Simulation summary

[WC] ZnIn4P4S (space group R3m, #160), (11-20) facet, 4.1 Å thin film: CBM depth below vacuum = 3.59 eV
[GGA-PBEsol] Ga2Al2N3P (space group R3m, #160), (11-20) facet, 4.9 Å thin film: CBM depth below vacuum = 4.11 eV
[HSE06+D3] InGaS2 (space group Cm), sheet, 3 layers (remark: doubtful): CBM depth below vacuum = 3.28 eV
[GGA-PBEsol] BaYb2NiO5, (100) surface slab, approx. thickness 7 Å, Co instead of the outermost Ni (remark: doubtful; 4f levels left out): CBM depth below vacuum = 2.29 eV
[rMS-RPBEl] LiCaBi (space group Pnma), (100) surface, 15.4 Å film: CBM depth below vacuum = 2.65 eV
[r2SCAN meta-GGA] HfTiS2Se2 (space group P2/m, #10), isolated sheet, number of layers: 2: CBM depth below vacuum = 5.64 eV
[r2SCAN meta-GGA] Ba2MgP2 (space group Cmc21, #36), (100) facet, 8.9 Å thin film: CBM depth below vacuum = 2.29 eV
[HSE06 hybrid DFT] SnGe3Se3Te (space group R3m), (11-20) surface, 4.0 Å film: CBM depth below vacuum = 3.72 eV
[GGA-PBEsol] Cd3Zn2S5 (space group C2, #5), (100) facet, 4.5 Å thin film: CBM depth below vacuum = 4.09 eV
[TM] GaAl2N3 (space group I-4m2, #119), (100) facet, 4.7 Å thin film: CBM depth below vacuum = 3.77 eV
[HISS] CdGeN2, (010) film, about 14 Å thick (on the ordered crystal's own axes), with Hg for the outermost Cd: CBM depth below vacuum = 4.16 eV
[r2SCAN meta-GGA] YZnAsO (space group R-3m, #166), (11-20) facet, 9.8 Å thin film: CBM depth below vacuum = 2.84 eV
[GGA-PBEsol] okayamalite (Ca2B2SiO7), (100) facet, 7.1 Å thin film: CBM depth below vacuum = 1.27 eV
[optB86b-vdW] ZnPo (space group F-43m), (110) surface, 6.7 Å film: CBM depth below vacuum = 3.98 eV
[GGA-PBEsol] K2MgGeSe4, (100) surface slab, slab thickness of about 12 Å, indexed in the ordered cell, Se atoms nearest the surface replaced with Te: CBM depth below vacuum = 4.06 eV
[DFT-LDA] InAl2BAs4 (space group R3m), (11-20) surface, 5.9 Å film: CBM depth below vacuum = 4.63 eV